Simulation summary

Hg₃Tl₂S₂ (space group Cmmm, No. 65) / hybrid DFT (HSE06) / calculated least direct gap: 1.09 eV / calculated band gap with spin-orbit coupling: 0.55 eV / calculated least direct gap with spin-orbit coupling: 1.02 eV
Ca4Al6PoO12 (space group I-43m) / DFT (r2SCAN) / nearest neighbours (Al–O): 1.75 Å / nearest neighbours (Ca–O): 2.29 Å / nearest neighbours (Ca–Po): 3.20 Å
Hf7ZrO16 (space group P1) / GW (G₀W₀@r²SCAN) / quasiparticle weight at valence top: 0.78 / quasiparticle weight at conduction bottom: 0.82 / calculated band gap with spin-orbit coupling: 6.32 eV
Ca4Mg3 (space group R-3) / DFT (r2SCAN) (remark: metallic, and in good metals electrons carry most of the heat) / bulk over shear modulus: 2.16 / longitudinal sound speed: 4.84 km/s / transverse sound speed: 2.59 km/s / mean sound speed: 2.89 km/s / Debye temperature: 269 K / minimum lattice thermal conductivity: 0.54 W/(m K)
Sr₃Au₄In₇ (space group C2/m, No. 12) / DFT (r2SCAN) / volume: 25 Å³ per atom
Mn₃NiPt₄ (space group Cmmm, No. 65) / DFT (r2SCAN) / elastic constant (C11): 270 GPa / elastic constant (C12): 148 GPa / elastic constant (C13): 156 GPa / elastic constant (C22): 270 GPa / elastic constant (C23): 144 GPa / elastic constant (C33): 269 GPa
C₁₀H₁₄B₂Cl₄N₂O₄Pt (space group P1̄, No. 2) / r²SCAN+rVV10 / mean Bader charge (N): -1.36 e / mean Bader charge (H): 0.33 e / mean Bader charge (Pt): 0.55 e / mean Bader charge (B): 2.32 e / mean Bader charge (C): 0.08 e / mean Bader charge (O): -1.43 e
Cu4BrCl5 (space group Pmmn) / r²SCAN + spin-orbit coupling / orbital moments (spins along a, Br): 0.004 μB / orbital moments (spins along c, Br): 0.005 μB
NiPuF6 (space group R-3) / r²SCAN+U / volume: 15 Å³ per atom
MnPoI₆ (space group P3̄1m, No. 162) / r²SCAN+U+rVV10 / sizes of spin moments (with spin-orbit coupling, Mn): 4.63 μB
Ca₂Ir₄InSn₃ (space group P4̄m2, No. 115) / DFT (r2SCAN) / states at Fermi level with spin-orbit coupling: 0.44 per eV per atom
Ge₂TeS₂ (space group Cc, No. 9) / r²SCAN+rVV10 / electron mass (at 9° from c): 0.50 m_e / electron mass (along b): 1.8 m_e / electron mass (at 9° from the normal to the bc plane): 2.4 m_e